Computed values

We ran PBEsol on Pb2MgGeSe2S2 (C2) (remark: doubtful: the cell and its end members may not have kept one structure) and found that its enthalpy of mixing ΔH_mix from the Pmm2 end members Pb2MgGeS4 and Pb2MgGeSe4 is 5.725 meV atom⁻¹.